- rhombohedral Ag1 Bi1 P2 Se6 (R-3): r2SCAN+rVV10 ΔEf -0.24 eV atom⁻¹
- Ga8Se (I4/mmm), start: r²SCAN: G0W0@r2SCAN Z(EF) from r2SCAN-based G0W0 0.75, band narrowing at EF from r2SCAN to G0W0 1 %, r2SCAN+G0W0 occupied QP bandwidth 10.50 eV
- tetragonal Mg1 S4 Sn1 Tl2 (I-42m): HSE06 computed band-gap energy 1.45 eV
- hexagonal Hf3 La1 N4 (P63/mmc): r²SCAN net magnetization 0.00 μB/atom